DFT results

r²SCAN predicts that Zr<sub>3</sub>CN<sub>2</sub> [No. 164] has a bulk resistivity at room temperature of 16 μΩ·cm.
PBEsol gives Ti<sub>5</sub>N<sub>4</sub>S [No. 166] a bulk resistivity at room temperature of 61 μΩ·cm.
PBEsol gives LaCu<sub>2</sub>Ge<sub>2</sub> [No. 139] a bulk resistivity at room temperature of 14 μΩ·cm.
r²SCAN predicts that ScCo<sub>2</sub>B<sub>2</sub> [No. 139] has a bulk resistivity at room temperature of 12 μΩ·cm.